DFT results

PbFCl-type samarium oxide chloride, electron carriers / r²SCAN with spin–orbit coupling / S (900 K, doping 1e+18 cm⁻³): -574 μV/K / S (900 K, doping 1e+19 cm⁻³): -377 μV/K / S (900 K, doping 1e+20 cm⁻³): -201 μV/K / S (900 K, doping 1e+21 cm⁻³): -135 μV/K
AgGaGeSe4 in I-4, p-type transport / r²SCAN with spin–orbit coupling / S (900 K, doping 1e+18 cm⁻³): 812 μV/K / S (900 K, doping 1e+19 cm⁻³): 614 μV/K / S (900 K, doping 1e+20 cm⁻³): 415 μV/K / S (900 K, doping 1e+21 cm⁻³): 214 μV/K
AuAlTe2 in Ibam, electrons / HSE06 with spin–orbit coupling / S (900 K, doping 1e+18 cm⁻³): -459 μV/K / S (900 K, doping 1e+19 cm⁻³): -266 μV/K / S (900 K, doping 1e+20 cm⁻³): -110 μV/K
AgAlS2 in P3m1, electrons / HSE06 with spin–orbit coupling / S (900 K, doping 1e+18 cm⁻³): -682 μV/K / S (900 K, doping 1e+19 cm⁻³): -485 μV/K / S (900 K, doping 1e+20 cm⁻³): -291 μV/K / S (900 K, doping 1e+21 cm⁻³): -114 μV/K